clean (111) facet of Cu, tetrakis(dimethylamido)hafnium adsorbed on a full inhibitor layer of 1,3-dimethylimidazol-2-ylidene (bound by IMe → C5H7N2* + ½ H2; 3.4 per nm²), in-plane cell area 1.48 nm²; optB88-vdW//r²SCAN+rVV10 (remark: not checked against measurements); molecular ΔE_ads (negative for binding) -0.94 eV
the gas-phase dissociative ionization e⁻ + Mo(NtBu)(NH2)2 → Mo(NH2)2⁺ + NtBu + 2 e⁻; ωB97M-V//ωB97X-D3(BJ) (remark: not checked against measurements; a ground state's spin is unsure); thermodynamic energy threshold E_thr at 0 K 11.29 eV